With vdW-DF2, we obtain for the (100) face of VCr₇ intermetallic (I4/mmm) (4.0 Å film) (remark: doubtful: it includes the strain energy of another functional's geometry) a surface energy of 2.68 J/m2.

With AM05, we obtain for In₂AgTe₃I (010) (Cm) (4.4 Å film) (remark: doubtful: it includes the strain energy of another functional's geometry) a surface energy of 0.24 J/m2.

Calculations on the (001) face of Pt₈PdAl₂ intermetallic (C2/m) (11.9 Å film) with TM (remark: doubtful: it includes the strain energy of another functional's geometry) yield a surface energy of 2.37 J/m2.

Calculations on the (112̄0) face of BaV₂F₆ (barium vanadium fluoride) (P3̄1m) (5.5 Å film) with PBEsol (remark: not the ground state) yield a surface energy of 0.55 J/m2.

Calculations on the (101) surface of SrNi2Si2 (I4/mmm) (11.2 Å film) with LDA (remark: doubtful: it includes the strain energy of another functional's geometry) yield a surface energy of 1.55 J/m2.

With PBEsol+SOC, we obtain for the (001) face of UWC₂ (uranium tungsten carbide) (Pnma) (16.5 Å film) (remark: doubtful: it includes the strain energy of another functional's geometry) a surface energy of 3.38 J/m2.

With r2SCAN, we obtain for the (010) surface of Hf2ZrRhAu2Al3 (Amm2) (5.8 Å film) a surface energy of 2.10 J/m2.

Calculations on LaCaAsSe (112̄0) (R3m) (8.6 Å film) with BEEF-vdW (remark: doubtful: it includes the strain energy of another functional's geometry) yield a surface energy of 0.95 J/m2.

Calculations on the (110) face of YSc₈ intermetallic (I4/mmm) (13.8 Å film) with PBEsol yield a surface energy of 1.28 J/m2.

With PBEsol, we obtain for LiNbO3-type ReLiO₃ (112̄0) (7.6 Å film) a surface energy of 1.30 J/m2.

Calculations on the (010) surface of Pt3Ni4 (Immm) (5.4 Å film) with r2SCAN yield a surface energy of 2.31 J/m2.

With rMS-RPBEl, we obtain for rhombohedral NaN₃ (101̄0) (8.4 Å film) (remark: doubtful: it includes the strain energy of another functional's geometry) a surface energy of 0.36 J/m2.